{"compound": "ZrTaSi", "space_group": "P4/nmm", "system": "neutral missing Zr atom, 24 atoms per supercell, pure elements as reference", "method": "HSE06", "remark": "doubtful: it includes the strain energy of another functional's geometry", "defect formation energy [eV]": 5.28}
{"compound": "AuCu₂In₄(100)", "space_group": "C2/m", "system": "thickness t = 3.6 Å", "method": "HSE06", "remark": "doubtful: it includes the strain energy of another functional's geometry", "surface energy [J/m²]": 0.80}
{"compound": "K₂MoO₂S₂", "space_group": "C2/c", "system": "neutral missing O atom, simulation box of 28 atoms", "method": "HSE06", "theoretical widest gap near the Fermi level [eV]": 1.502, "theoretical gap between filled and empty levels [eV]": 1.502}
{"compound": "Zr₅Al₃(101)", "space_group": "I4/mcm", "system": "thickness t = 7.2 Å", "method": "PBEsol", "density of states within about 0.2 eV of the Fermi level [states/eV per atom]": 1.313}